Simulation summary

Crystal & Space group & System & Functional & Distance from the Ge atom to its nearest neighbour, Te (charge +1) [Å] & Displacement of the Ge atom from the lattice site (charge +1) [Å] & Distance from the Ge atom to its nearest neighbour, Te (charge 0) [Å] & Displacement of the Ge atom from the lattice site (charge 0) [Å] & Distance from the Ge atom to its nearest neighbour, Te (charge -1) [Å] & Displacement of the Ge atom from the lattice site (charge -1) [Å] \\
\hline
2H-molybdenum ditelluride & P6_3/mmc & Ge_Mo & DFT-HSE06 & 2.66 & 1.11 & 2.67 & 0.96 & 2.66 & 0.89 \\